First-principles data

Boltzmann equation in the hybrid HSE06 run on FeCa2LiN2 in P42/mnm finished: fractional contribution of the wave-like channel to κ_ph at T = 300 K (BTE, HSE06 force constants) = 4.10 %, mean relative phonon linewidth at 300 K (BTE, HSE06) = 1.50 %
Boltzmann equation in the hybrid HSE06 run on AlIn3P4 in P-43m finished: fractional contribution of the wave-like channel to κ_ph at T = 300 K (BTE, HSE06 force constants) = 0.42 %, ratio of largest to smallest principal lattice thermal conductivity at 300 K from the phonon Boltzmann equation at the HSE06 level = 1.00, smallest principal value of the HSE06 BTE lattice thermal conductivity tensor at 300 K = 41.15 W/m·K, mean relative phonon linewidth at 300 K (BTE, HSE06) = 0.50 %, mean phonon thermal conductivity at 300 K from Boltzmann transport with the HSE06 hybrid functional = 41.15 W/m·K, HSE06 mean lattice thermal conductivity κ_lat at 300 K including boundary scattering in 20 nm grains = 3.33 W/m·K
Boltzmann equation in the hybrid HSE06 run on La2MgGeO6 in R-3 finished: fractional contribution of the wave-like channel to κ_ph at T = 300 K (BTE, HSE06 force constants) = 16.46 %, ratio of largest to smallest principal lattice thermal conductivity at 300 K from the phonon Boltzmann equation at the HSE06 level = 1.38, smallest eigenvalue of the HSE06 κ_l tensor at 300 K = 2.16 W/m·K, mean relative phonon linewidth at 300 K (BTE, HSE06) = 3.37 %, mean phonon thermal conductivity at 300 K from Boltzmann transport with the HSE06 hybrid functional = 2.44 W/m·K
Boltzmann equation in the hybrid HSE06 run on Nb2CaO6 in Pbcn finished: fractional contribution of the wave-like channel to κ_ph at T = 300 K (BTE, HSE06 force constants) = 15.31 %, ratio of largest to smallest principal lattice thermal conductivity at 300 K from the phonon Boltzmann equation at the HSE06 level = 1.95, smallest principal value of the HSE06 BTE lattice thermal conductivity tensor at 300 K = 2.86 W/m·K, mean relative phonon linewidth at 300 K (HSE06) = 2.1 %, Tr(κ_ph)/3 at 300 K at the HSE06 level = 3.79 W/m·K
Boltzmann equation in the hybrid HSE06 run on Na4CuO3 in Cc finished: fractional contribution of the wave-like channel to κ_ph at T = 300 K (BTE, HSE06 force constants) = 46.74 %, mean relative phonon linewidth at 300 K (BTE, HSE06) = 6.70 %
Boltzmann equation in the hybrid HSE06 run on Lu2BaO4 in Cmcm finished: fractional contribution of the wave-like channel to κ_ph at T = 300 K (BTE, HSE06 force constants) = 5.03 %, ratio of largest to smallest principal lattice thermal conductivity at 300 K from the phonon Boltzmann equation at the HSE06 level = 1.64, smallest principal value of the HSE06 BTE lattice thermal conductivity tensor at 300 K = 5.63 W/m·K, mean relative phonon linewidth at 300 K (BTE, HSE06) = 2.47 %, mean phonon thermal conductivity at 300 K from Boltzmann transport with the HSE06 hybrid functional = 6.95 W/m·K, HSE06 mean lattice thermal conductivity κ_lat at 300 K including boundary scattering in 20 nm grains = 3.25 W/m·K
Boltzmann equation in the hybrid HSE06 run on Al2Ca4Si2O11 in C2 finished: fractional contribution of the wave-like channel to κ_ph at T = 300 K (BTE, HSE06 force constants) = 27.01 %, ratio of largest to smallest principal lattice thermal conductivity at 300 K from the phonon Boltzmann equation at the HSE06 level = 1.23, smallest principal value of the HSE06 BTE lattice thermal conductivity tensor at 300 K = 3.04 W/m·K, mean relative phonon linewidth at 300 K (HSE06) = 3.0 %, mean phonon thermal conductivity at 300 K from Boltzmann transport with the HSE06 hybrid functional = 3.35 W/m·K
Boltzmann equation in the hybrid HSE06 run on Li2SiS3 in Cmc21 finished: fractional contribution of the wave-like channel to κ_ph at T = 300 K (BTE, HSE06 force constants) = 3.00 %, ratio of largest to smallest principal lattice thermal conductivity at 300 K from the phonon Boltzmann equation at the HSE06 level = 1.48, smallest eigenvalue of the HSE06 κ_l tensor at 300 K = 5.02 W/m·K, mean relative phonon linewidth at 300 K (BTE, HSE06) = 1.79 %, mean phonon thermal conductivity at 300 K from Boltzmann transport with the HSE06 hybrid functional = 6.25 W/m·K